DFT results

| compound | symmetry | method | E_f [eV per atom] |
|---|---|---|---|
| rhombohedral Ca5In2 intermetallic | R-3m, #166 | r2SCAN | -0.42 |
| tetragonal Cu2GdHoO2S2 | P4mm, #99 | r2SCAN | -2.24 |
| monoclinic manganese chromium telluride (Mn4CrTe8) | C2/m, #12 | r2SCAN+rVV10 | -0.45 |
| orthorhombic magnesium manganese iron oxide (Mg30MnFeO32) | Pmmm, #47 | r2SCAN+U | -2.96 |
| monoclinic rubidium cobalt platinum sulfide (Rb2CoPt2S4) | C2/m, #12 | r2SCAN+rVV10 | -0.82 |
| triclinic Ti4TaBi intermetallic | P-1, #2 | r2SCAN | -0.05 |
| cubic potassium rhodium lead hydride (KRhPbH6) | F-43m, #216 | r2SCAN | -0.15 |
| hexagonal SeTeW | P-6m2, #187 | r2SCAN+rVV10 | -0.32 |
| tetragonal Ta2Cr intermetallic | I4/mmm, #139 | r2SCAN | 0.06 |
| NaCoFeF6 | P-31c | r2SCAN+U | -2.63 |
| tetragonal calcium iridium zinc silicide (CaIr2ZnSi) | P4/nmm, #129 | r2SCAN | -0.79 |
| orthorhombic calcium lanthanum silver silicide (CaLaAgSi3) | Fmmm, #69 | r2SCAN | -0.60 |